Computed values

ordered Hf0.5Ti0.5O2(100) slab (I-4m2, No. 119), 3.9 Å thin film by PBE => conduction band minimum below the vacuum level 3.6 eV
AlAs by PET-MAD-S 1.6+D3(BJ) (machine-learned potential) => ΔHf -0.6 eV atom⁻¹; vs measured: formation enthalpy -116.32 kJ/mol (298.15 K)
TiTaRu2 (P4/mmm) by rev-vdW-DF2 => electronic DOS in a window of about ±0.2 eV centered on the Fermi energy 0.944 states/eV per atom, average Fermi velocity 2.857 10⁵ m/s
GeSe, Sb at the Se position (SbSe) in a sheet, 1 of 18 replaced by PBE => unit-cell parameter a 3.955 Å, unit-cell parameter b 4.241 Å, vertical distance between the top and bottom atoms 3.166 Å, ⟨dNN⟩ (dopant site, 3-fold coordination) 2.798 Å, relative variation of the area per atom -0.920 %
rock salt SnTe(001) slab (Fm-3m, No. 225), 9.6 Å thin film by HSEsol => conduction band minimum below the vacuum level 3.9 eV; vs measured: SnTe (Fm-3m): electron affinity 4.2 eV (8e+20 carriers per cm³, from Al-Al2O3-SnTe junction, tunnelling)
TiNbRu2 (Fm-3m), neutral Nb vacancy, 32-atom cell by PBEsol => mean radial displacement of the defect's first coordination shell (positive outward) -0.005 Å, largest host-atom relaxation distance 0.108 Å
MgCdGe2As4 (I-4, No. 82) by SCAN => hole eff. mass (directional harmonic avg.) 0.114 mₑ
ordered Sr0.5Ca0.5O(11-20) slab (P-6m2, No. 187), 6.8 Å thin film by PBE+D3(BJ) => conduction band minimum below the vacuum level 1.2 eV